Computed values

According to PET-OMAD-S (machine-learned potential), Sr2AlGeP [P21/m] has a bulk modulus B0 of 43 GPa.
At the PET-OMat-S (machine-learned potential) level, ScNbFe4 [F-43m] shows a bulk modulus B0 of 139 GPa.
According to DFT-PBEsol, Zr4CuGaC2 [P-6m2] has a bulk modulus B0 of 140 GPa.
According to DFT-HSE06, Mn2RuAl3 [P4/mmm] (remark: doubtful) has a bulk modulus B0 of 115 GPa.
According to DFT-PBEsol, CoNiCu [I4mm] has a bulk modulus B0 of 208 GPa.
According to optPBE-vdW, MgScRh [I4mm] has a bulk modulus B0 of 73 GPa.
According to DFT-PBEsol, TaNi4 [I4/m] has a bulk modulus B0 of 241 GPa.
At the PET-OMat-S (machine-learned potential) level, AuAg2In [I-4m2] shows a bulk modulus B0 of 86 GPa.